Compound  System  Method  Remark  EA [eV]
WSSe  sheet, two layers, turned 180°, S over Se  PBE+D3(BJ)  doubtful  3.27
WSe2  atomically thin sheet, bilayer, parallel stacking, Se over Se  DFT-LDA  -  3.87
ScSbTe3  sheet  DFT-LDA  doubtful  3.50
CrPCl  atomically thin sheet  HSE06 hybrid DFT  doubtful  5.27
BSb  atomically thin sheet  LDA+SOC  -  4.41
ZnSnSe2  atomically thin sheet, double layer, interlayer rotation 180°, Se–Se eclipsed across the interface  PBE+D3  doubtful  5.62
WS2  sheet, two layers, turned 180°, S over S  PBE+D3(BJ)  -  3.85
InSe  atomically thin sheet, double layer, interlayer rotation 180°, Se–Se eclipsed across the interface  HSE06 hybrid DFT  -  4.22
WTe2  atomically thin sheet, bilayer, parallel stacking, Te over Te  HSE06@PBE  -  3.23
ZrSSe  atomically thin sheet, two monolayers in the same orientation, sulfur above zirconium  r²SCAN+rVV10  doubtful  5.38
InS  atomically thin sheet, 180°-twisted bilayer, S-on-In stacking  revPBE  -  4.59
ZrS2  atomically thin sheet  DFT-LDA  -  5.79
GaSe  atomically thin sheet  PBE+D3(BJ)  -  3.80
InSbTe3  atomically thin sheet, parallel-stacked bilayer with Te directly above non-interfacial Te  PBE+D3  doubtful  4.23
WSeTe  atomically thin sheet, bilayer, 180° twist, Se above a hollow site  DFT-LDA  doubtful  3.42
SnS2  atomically thin sheet, bilayer, parallel stacking, S over S  DFT-LDA  -  5.61
MoTe2  sheet, two layers, parallel, Te over a hollow  DFT-LDA  doubtful  4.03
GaS  atomically thin sheet, 180°-twisted bilayer, S-on-Ga stacking  PBE+D4  -  3.87
SnSe2  atomically thin sheet, double layer, interlayer rotation 180°, Se–Se eclipsed across the interface  PBE+D3  -  5.11
Ge2SbBiSe5  atomically thin sheet, bilayer, 180° twist, Se above subsurface Se  r²SCAN+rVV10  doubtful  4.61
VS2  atomically thin sheet  rSCAN  -  5.85
BiSbSeTe2  atomically thin sheet, two monolayers in the same orientation, tellurium above selenium  DFT-LDA  -  4.74
Bi2S3  atomically thin sheet, double layer, interlayer rotation 180°, S–S eclipsed across the interface  r²SCAN+D4  -  5.23
Sb2SSeTe  atomically thin sheet  PBEsol+D3(BJ)  doubtful  4.84
BP  atomically thin sheet, parallel-stacked bilayer with B in the hollow position  r²SCAN+rVV10  doubtful  4.25
NiClBr  atomically thin sheet, 180°-twisted bilayer, Cl-on-Ni stacking  HSE06 hybrid DFT  doubtful  3.75
Zn2PBr  atomically thin sheet, two monolayers in the same orientation, bromine above zinc  PBE+D3(BJ)  doubtful  3.97
MoSe2  atomically thin sheet  rev-vdW-DF2  -  4.03
GaInSeTe  atomically thin sheet, two monolayers in the same orientation, tellurium above indium  r²SCAN+D3(BJ)  doubtful  4.45
Hf2N2IBr  sheet, two layers, turned 180°, I over Hf  HSE06@PBE  doubtful  4.30
BN  sheet, two layers, turned 180°, N over B  r²SCAN+rVV10  -  1.01
Bi2SSe2  atomically thin sheet, 180°-twisted bilayer, Se-on-Bi stacking  HSE06+D3(BJ)  -  4.94